Simulation summary

tetragonal Ag3RuSc4 (#123) / DFT (PBEsol) / incompressibility 103 GPa
tetragonal Mg2NaCsSb2 (#99) / DFT (PBEsol) / lowest q = 0 optical phonon frequency ν_opt (minus sign if imaginary) 55.06 1/cm
tetragonal Cd3MgTe4 (#121) / DFT (PBEsol) / volume 34.0 Å³/atom
tetragonal SnNi6Ta (#123), biaxial ε∥ = -1%, (110) plane / DFT (PBEsol) / lowest q = 0 optical phonon frequency ν_opt (minus sign if imaginary) 120.2 1/cm
MnRu3Ga2 (P-3m1) / SevenNet-0 (machine-learned potential) (remark: without LO-TO splitting) / top zone-centre optical mode 207 1/cm
monoclinic Mg3RbKGeP4 (#3), under uniaxial strain of +2.4% in the [001] direction / DFT (PBEsol) / strain energy 1.106 meV/atom / axial stress under uniaxial loading (tensile positive) 0.575 GPa
tetragonal VNbSi (#129) / r2SCAN meta-GGA / volume 14.7 Å³/atom
CaLa2CuAl3Ge2 (Amm2) / r2SCAN meta-GGA / density of states within about 0.2 eV of the Fermi energy 0.431 states/eV per atom
tetragonal TlCs4I4Cl (#79) / r2SCAN meta-GGA / calculated band-gap energy 4.14 eV
tetragonal Cu3RhHf2 (#99) / AM05 / density of states within about 0.2 eV of the Fermi energy 0.500 states/eV per atom
AuAlS2 (C2) / DFT-LDA / volume 20.4 Å³/atom
tetragonal Bi2Ag2O2SSe (#99) / rVV10 / calculated band-gap energy 0.43 eV
orthorhombic Pb3HgS3Se (#47) / HSE06 hybrid DFT / lowest q = 0 optical phonon frequency ν_opt (minus sign if imaginary) -64.28 1/cm
NiAu4 (I4/m) / DFT (PBEsol) (remark: doubtful: the average over energy may be far from the value at the Fermi level itself, and can even change the other way) / density of states within about 0.4 eV of the Fermi energy 0.726 states/eV per atom
In6N3S2O (C2/m) / r2SCAN+rVV10 / formation enthalpy -0.26 eV per atom
Li2BeSi (F-43m) / PET-OMAD-S (machine-learned potential) / incompressibility 65 GPa